DFT results

We ran PBE on SrAl2PbO6 (strontium aluminum lead oxide) (R32, No. 155) and found that its density is 6.691 g cm⁻³, its mean NN distance is 2.004 Å, its lattice parameter a is 5.374 Å, its c-axis length is 13.24 Å and its Pb-site bond length averaged over the 3 nearest neighbours is 2.201 Å.